First-principles data

When L12 TaCo₃ (partner: Zn(0001)) is calculated with r2SCAN, the work of adhesion to Zn(0001) by r2SCAN is 2.51 J/m², the wetting ratio with Zn(0001) by r2SCAN is 3.23 and the energy of the interface with Zn(0001) by r2SCAN is 0.47 J/m².